{"formula": "amorphous SiO2 with 1.4 free OH per nm²", "case": "reaction Si* + NbF5(g) → [1 Nb in Si's place, with 1 F adsorbed]* + SiF4(g) at a top Si atom (originally bonded to 4 O), 1.45 nm² cell", "xc": "rev-vdW-DF2//r2SCAN+rVV10", "remark": "not checked against measurements; a state may be metastable; another Si also takes a fifth neighbour, which the equation doesn't show; one patch of a glass that a learned potential made; the site is in a strained three-membered ring; the surface is metastable, as it has a lower form", "reaction energy of the conversion [eV]": -1.01}